Relaxed structures from a DFT study of cleavage through a sheet of Al on Ni sites in the (110) plane of NiAl (Pm-3m); 2.16 Al per nm² or 1 per 4 primitive cells of the plane, neutral cell, cut between atomic planes 2.02 Å apart, with Ni and Al outermost on both sides

They can include metastable forms, forms that only their symmetry keeps from distorting, and reference structures, such as a clean host or a free molecule. Many lattices were held, and may come from another functional. Learned potentials proposed many of the starting structures, and made any amorphous part.

A slab (7 Al and 7 Ni atoms), relaxed in r2SCAN with the first 2 atoms held:
14
Lattice="2.8604 0 0 0 4.0453 0 0 0 24.6" pbc="T T F"
Al 1.431 2.021 12.32
Ni 0 4.044 12.32
Al 1.451 0.01 6.17
Ni 0.023 2.033 6.349
Ni 0.019 0.007 8.291
Al 1.448 2.03 8.255
Al 1.441 0.004 10.297
Ni 0.011 2.028 10.271
Al 1.421 4.037 14.342
Ni 2.85 2.014 14.368
Ni 2.842 4.034 16.348
Al 1.413 2.012 16.385
Ni 2.839 2.009 18.29
Al 1.41 4.032 18.469

A slab (28 Al and 28 Ni atoms), relaxed in r2SCAN with the first 8 atoms held:
56
Lattice="5.7209 -4.0453 0 5.7209 4.0453 0 0 0 24.6" pbc="T T F"
Ni 5.721 -4.043 12.319
Al 4.291 -2.02 12.319
Al 7.152 -2.02 12.319
Ni 2.861 0.003 12.319
Ni 5.721 0.003 12.319
Ni 8.582 0.003 12.319
Al 4.291 2.025 12.319
Al 7.152 2.025 12.319
Al 1.431 0.032 6.174
Al 4.291 0.032 6.174
Al 7.152 0.032 6.174
Al 10.012 0.032 6.174
Ni 2.861 -1.991 6.353
Ni 5.721 -1.991 6.353
Ni 8.582 -1.991 6.353
Ni 5.721 2.055 6.353
Ni 5.721 -4.016 8.294
Al 4.291 -1.994 8.258
Al 7.152 -1.994 8.258
Ni 2.861 0.03 8.294
Ni 5.721 0.03 8.294
Ni 8.582 0.03 8.294
Al 4.291 2.051 8.258
Al 7.152 2.051 8.258
Ni 2.861 -2.001 10.273
Ni 5.721 -2.001 10.273
Ni 8.582 -2.001 10.273
Al 1.431 0.02 10.301
Al 4.291 0.02 10.301
Al 7.152 0.02 10.301
Al 10.012 0.02 10.301
Ni 5.721 2.044 10.273
Al 1.431 -0.015 14.338
Al 4.291 -0.015 14.338
Al 7.152 -0.015 14.338
Al 10.012 -0.015 14.338
Ni 5.721 -2.039 14.366
Ni 2.861 2.006 14.366
Ni 5.721 2.006 14.366
Ni 8.582 2.006 14.366
Ni 2.861 -0.025 16.345
Ni 5.721 -0.025 16.345
Ni 8.582 -0.025 16.345
Ni 5.721 4.021 16.345
Al 4.291 -2.046 16.381
Al 7.152 -2.046 16.381
Al 4.291 1.999 16.381
Al 7.152 1.999 16.381
Ni 5.721 -2.05 18.286
Ni 2.861 1.996 18.286
Ni 5.721 1.996 18.286
Ni 8.582 1.996 18.286
Al 1.431 -0.027 18.465
Al 4.291 -0.027 18.465
Al 7.152 -0.027 18.465
Al 10.012 -0.027 18.465

A slab (29 Al and 27 Ni atoms), relaxed in r2SCAN with the first 8 atoms held:
56
Lattice="5.7209 -4.0453 0 5.7209 4.0453 0 0 0 24.6" pbc="T T F"
Ni 5.721 -4.043 12.318
Al 4.29 -2.021 12.318
Al 7.151 -2.021 12.318
Ni 2.86 0.002 12.318
Ni 5.721 0.002 12.318
Ni 8.581 0.002 12.318
Al 4.29 2.024 12.318
Al 7.151 2.024 12.318
Al 1.431 0.001 6.177
Al 4.29 0.003 6.177
Al 7.151 0.003 6.177
Al 10.011 0.001 6.177
Ni 2.862 -2.021 6.359
Ni 5.721 -2.021 6.355
Ni 8.579 -2.021 6.359
Ni 5.721 2.024 6.361
Ni 5.721 -4.039 8.296
Al 4.289 -2.021 8.262
Al 7.152 -2.021 8.262
Ni 2.86 0.002 8.296
Ni 5.721 -0.003 8.296
Ni 8.581 0.002 8.296
Al 4.291 2.024 8.264
Al 7.15 2.024 8.264
Ni 2.863 -2.021 10.277
Ni 5.721 -2.021 10.279
Ni 8.578 -2.021 10.277
Al 1.43 0 10.299
Al 4.29 0.003 10.299
Al 7.151 0.003 10.299
Al 10.011 0 10.299
Ni 5.721 2.024 10.28
Ni 2.885 -2.021 14.34
Ni 5.721 -2.021 14.334
Ni 8.556 -2.021 14.34
Ni 5.721 2.024 14.334
Al 1.428 0.001 14.352
Al 4.292 0.003 14.352
Al 7.149 0.003 14.352
Al 10.013 0.001 14.352
Al 4.308 2.024 16.321
Al 7.133 2.024 16.321
Ni 5.721 -4.024 16.395
Al 4.256 -2.021 16.392
Al 7.186 -2.021 16.392
Ni 2.86 0.002 16.379
Ni 5.721 -0.018 16.395
Ni 8.581 0.002 16.379
Ni 5.721 -2.021 18.266
Ni 3.139 2.024 18.342
Ni 8.302 2.024 18.342
Al 4.224 -0.175 18.494
Al 7.217 -0.175 18.494
Al 1.496 0.179 18.494
Al 9.945 0.179 18.494
Al 5.721 2.024 18.741

A periodic cell of the crystal with a sheet of the guest (Al29Ni27), relaxed in r2SCAN with its height free:
{"group": "C2/m", "cell": {"a": 8.091, "b": 11.442, "c": 14.379, "beta": 98.09}, "sites": [["Al", "2a", 0, 0, 0], ["Al", "8j", 0.036, 0.3754, 0.1436], ["Al", "8j", 0.0377, 0.1293, 0.1505], ["Al", "8j", 0.1071, 0.1252, 0.4293], ["Al", "8j", 0.1072, 0.3758, 0.4295], ["Al", "8j", 0.1785, 0.3756, 0.7138], ["Al", "8j", 0.1787, 0.1247, 0.7138], ["Al", "8j", 0.2362, 0.37, 0.0001], ["Ni", "2b", 0, 0.5, 0], ["Ni", "4g", 0, 0.2374, 0], ["Ni", "4i", 0.0714, 0, 0.2879], ["Ni", "4i", 0.0718, 0.5, 0.2858], ["Ni", "4i", 0.1424, 0, 0.572], ["Ni", "4i", 0.1439, 0.5, 0.5716], ["Ni", "4i", 0.2111, 0, 0.86], ["Ni", "4i", 0.2189, 0.5, 0.8603], ["Ni", "8j", 0.0719, 0.2525, 0.2884], ["Ni", "8j", 0.1432, 0.2501, 0.5714], ["Ni", "8j", 0.2138, 0.2501, 0.8561]]}
